DFT results

| compound | symmetry | method | G_VRH [GPa] | Young's modulus E in the Hill approximation [GPa] | Poisson's ratio νH in the Hill approximation | aggregate compressional wave velocity VP [km/s] | S-wave velocity of the polycrystalline material [km/s] |
|---|---|---|---|---|---|---|---|
| silver zinc gallium sulfide (AgZnGaS3) | Cm | DFT (PBEsol) | 26.27 | 70.45 | 0.341 | 4.861 | 2.388 |